First-principles data

| compound | system | theory | remark | rise of the departing fragment (at 168.64 fs) [Å] | rise of the departing fragment (at 215.41 fs) [Å] |
|---|---|---|---|---|---|
| a-HfO2 with F (reconstructed) | recoil ejection of HfF from the surface, E_recoil = 17.19 eV applied to HfF as a whole along the outward surface normal, 2 Hf-O and 3 Hf-F surface bonds, Hf 1.90 Å below the topmost atom, 1.19 nm² cell, 0 K, single trajectory, desorbing fragment = kicked atoms and any ligands dragged along, minus those lost | r²SCAN molecular dynamics | a learned potential made the glass | 3.52 | 4.02 |